With DFT (PBEsol), we obtain for a neutral Re(Si) center (6-fold site) in NbReSi in P31m, no. 157 (27 atoms per supercell) an electronic density of states near the Fermi level (within about 0.4 eV) of 0.579 states/eV per atom.
Calculations on TiSnS4 in P2/m with DFT (PBE) yield an electronic density of states near the Fermi level (within about 0.2 eV) of 0.167 states/eV per atom.
With DFT (PBE), we obtain for the (1 0 0) surface plane of ordered Ba1.5Sr0.5Bi in Immm, no. 71 (8.0 Å thin film) a specific surface energy of 0.40 J/m2.
With DFT (PBEsol), we obtain for VGeO4 in Cmmm, no. 65 a formation energy per atom of -2.08 eV atom⁻¹.
Calculations on a neutral v(O) center (site 1 of 4) in ordered Mg0.25Zn0.75O in P3m1, no. 156 (32-atom host supercell, chemical potentials taken from the elemental phases) with DFT-LDA (remark: doubtful: it includes the strain energy of another functional's geometry) yield a formation enthalpy of 5.25 eV.
Calculations on an Al(Ga) center (site 2 of 2) in YGa2N3 in P3m1, no. 156 (1/8 substitution) with WC yield a calculated widest gap in the density of states around E_F of 1.423 eV and a calculated occupied-unoccupied gap of 1.423 eV.
With PBEsol+D3(BJ), we obtain for a neutral H(i) center in InAlO3 in R32, no. 155 (40-atom host supercell, chemical potentials taken from the elemental phases) (remark: doubtful: it includes the strain energy of another functional's geometry) a formation enthalpy of 1.80 eV.
Calculations on the (0 1 0) surface plane of CoNiB in Ima2, no. 46 (4.9 Å thin film) with DFT (PBEsol) yield a magnetic moment per atom of 0.24 μB per atom.
With SevenNet-l3i5+D3(BJ) (machine-learned potential), we obtain for a neutral Sr vacancy (7-fold site) in Sr2SnS4 in Ama2 (28-atom cell, from the pure elements) a formation enthalpy of 6.08 eV.
Calculations on a two-dimensional crystal of MoSeTe in P6_3mc, no. 186 (2L) with r2SCAN meta-GGA (remark: doubtful) yield a conduction band minimum below the vacuum level of 5.01 eV.
Calculations on SiO2 in Pna21 with DFT (PBEsol) yield a calculated band-gap energy of 5.71 eV. In experiments on SiO2 (amorphous, fused silica), the band gap is 9.0 eV (298 K).
Calculations on AgBiO3 in R-3 with r2SCAN meta-GGA yield a lattice parameter along the a axis of 5.682 Å, a lattice parameter c of 15.79 Å, a mass density of 8.233 g/cm3, a mean nearest-neighbour distance of 2.163 Å and an average distance from Ag to its 6 nearest neighbors of 2.480 Å. In experiments on it, a = 5.641, c = 16.118 Å (ilmenite-type, 296 K, neutron powder diffraction) and the density is 8.18 g/cm³ (ilmenite-type, 296 K, from unit cell, neutron powder diffraction).
With DFT (PBEsol), we obtain for the (1 0 0) surface plane of t-zirconium dioxide (5.4 Å thin film) a conduction band minimum below the vacuum level of 2.18 eV. Experiment gives ZrO2 (phase not stated) an electron affinity of 2.4 eV.
Calculations on TiNb2MoN4 in P2/m, no. 10 with vdW-DF-C09 yield an electronic density of states near the Fermi level (within about 0.4 eV) of 0.327 states/eV per atom.
With DFT (PBE), we obtain for a two-dimensional crystal of arsenic(III) sulfide (As2S3) a conduction band minimum below the vacuum level of 3.79 eV.
With HSE06@PBE, we obtain for Al2PAs in P3m1 a calculated lowest direct band-gap energy E_dir of 2.774 eV.